Mg2AuZn3 (R-3m)
functional: SevenNet-0 (machine-learned potential)
shear modulus (Hill average): 18.31 GPa
Young's modulus (Hill average): 50.90 GPa
elastic constant C11: 102.5 GPa
elastic constant C12: 59.98 GPa
elastic constant C13: 66.50 GPa
elastic constant C33: 106.7 GPa

Al3Ni4Fe (Cmmm)
functional: PET-OMat-S (machine-learned potential)
remark: not the ground state; doubtful: the cell and its end members may not have kept one structure
energy of mixing from Fe5Al3 and Ni5Al3 in the Cmmm structure: 13.18 meV/atom

In3Te (Pnma), (001)-oriented surface, 6.5 Å thick
functional: r2SCAN
work function: 4.0 eV

CuYP (I41md), (110)-oriented surface, 4.1 Å thick
functional: PBEsol
surface energy: 1.5 J/m2

CdZn2SSe2 (I-4m2), (100) surface, 6.0 Å film
functional: LDA
ionization potential: 5.7 eV

Zr3NbC2N2 (P-6m2)
functional: HISS
density of states within about 0.4 eV of the Fermi level: 0.254 states/eV per atom

Cu4PbBa3Te8 (I4mm)
functional: MACE-MPA-0 (machine-learned potential)
volume: 31 Å³/atom

MgLa2SiO6 (R-3), Ga substituting for Mg, 1 in 7
functional: MS1
remark: doubtful: it includes the strain energy of another functional's geometry
substitution energy: 5.4 eV

TaLi3O4 (C2/m), V_O[0] (next to 5 Li and 1 Ta), supercell size: 48 atoms
functional: mBEEF
net spin moment of the cell: 2 μB
largest spin moment on one atom: 0.362 μB

Y3C2 (R-3m), (11-20)-oriented surface, 9.0 Å thick
functional: vdW-DF3-opt2
work function: 3.0 eV

GaB2P3 (Imm2), (100)-oriented surface, 10.1 Å thick
functional: N12
remark: doubtful: it includes the strain energy of another functional's geometry
surface energy: 1.1 J/m2

PdWP2 (P63/mmc), Bi substituting for P, 1 in 16
functional: HSE06
substitution energy: 2.6 eV

CrRh5 (Amm2)
functional: HSE06
calculated band gap: 0.0 eV

La2Au (Pnma), (001) surface, 18.8 Å film
functional: r2SCAN+SOC
work function: 2.6 eV

Ta5Se8 (C2/m), Cl_Se (site 1 of 3), site fraction 1/16
functional: r2SCAN
lattice constant a: 12.24 Å
lattice constant b: 7.302 Å
lattice constant c: 8.620 Å
mean distance from the doped site to its 4 nearest neighbours: 2.814 Å
change in volume per atom: 0.089 %

LaSF (P63/mmc), V_F[0], supercell size: 24 atoms
functional: DD-r2SCANH
remark: doubtful: the moment doesn't fit the electron count, so bands are partly filled on this k-mesh
calculated widest gap near the Fermi level: 2.388 eV
calculated gap between filled and empty levels: 0.000 eV
net spin moment of the cell: 0.750 μB
largest spin moment on one atom: 0.092 μB
measured: undoped LaSF (tetragonal, PbFCl type, P4/nmm): optical gap 3.0 eV (diffuse reflectance)

Cr3C2 (Cmcm), W_Cr (site 1 of 2), site fraction 1/18
functional: vdW-DF-cx
remark: doubtful: it includes the strain energy of another functional's geometry
substitution energy: 0.9 eV

Bi2ScNaO6 (R3), Sb_Bi (site 1 of 2), site fraction 1/8
functional: HSE06
calculated widest gap near the Fermi level: 1.897 eV
calculated gap between filled and empty levels: 1.897 eV

IrWHf2O8 (Cmmm), V_O[0] (next to 2 Hf and 1 Ir), supercell size: 24 atoms
functional: r2SCAN+D3(BJ)-ATM
net spin moment of the cell: 2 μB
largest spin moment on one atom: 0.506 μB

Ba2ZnIn (Fm-3m), (110) surface, 11.6 Å film
functional: r2SCAN
density of states within about 0.2 eV of the Fermi level: 0.818 states/eV per atom

Rh2Ga5 (C2/c)
functional: HISS
calculated band gap: 0.0 eV

AgAu5Si (P4/mmm), Ag_i[0], vs. pure elements, 28 atoms/cell
functional: r2SCAN
remark: doubtful
formation energy: 0.9 eV

BaSF (C2/m), (100)-oriented surface, 11.7 Å thick
functional: HSE06
ionization potential: 3.8 eV

high-pressure clinoenstatite (MgSiO3) (C2/c), Sb_Si, site fraction 1/12
functional: MS0
remark: doubtful: it includes the strain energy of another functional's geometry
substitution energy: 6.6 eV